[PBEsol ΔSCF on r2SCAN+rVV10 geometries] bare Rh(111) surface, surface Rh atom (bonded to 9 Rh, and to C of the adsorbate; 0.1 Å above the adsorbate-free surface's top heavy atom; one of 5 alike) beside the adsorbed product of the step Ru(dmbd)(CO)3 → Ru(dmbd)(CO)2* + CO* (dmbd = 2,3-dimethylbutadiene), coverage 1.01 per nm² (remark: its lab check passed, but had no case like this; the product may have lower forms): Rh 3d5/2 core-level binding energy relative to EF (calibrated against one experimental peak) = 306.90 eV, rhodium 3d5/2 core-electron binding energy shift (ΔCEBE) from the same level in the substrate = -0.32 eV